compound & symmetry & case & functional & remark & Fermi contact term for ⁶⁹Ga [MHz] & Ga-69 dipolar hyperfine constant A$_{dip}$ (A∥ = A$_{iso}$ + 2A_dip) [MHz] \\
\hline
wurtzite GaN & P6$_3$mc & substitutional technetium on the gallium site, charge +2, spin 1, about C3v symmetry, nucleus: Ga with 4 N at 1.92 to 2.04 Å, 3.21 Å from the atom with the most spin, mean of 3 alike & PBEsol on HSE06 geometries & the isotropic part lacks core polarization & 42.6 & 3.79 \\
beta-Ga$_{2}$O$_{3}$ & C2/m & Li–Zn defect pair ($\mathrm{Li_{i}}$–$\mathrm{Zn_{Ga}}$), charge +2, spin 1, on the Ga site with 4 O at a mean 1.84 Å, about Cs symmetry, nucleus: Ga with 4 O at 1.82 to 1.86 Å, 3.25 Å from the atom with the most spin, mean of 2 alike & HSE & the isotropic part lacks core polarization & -10.4 & 0.25 \\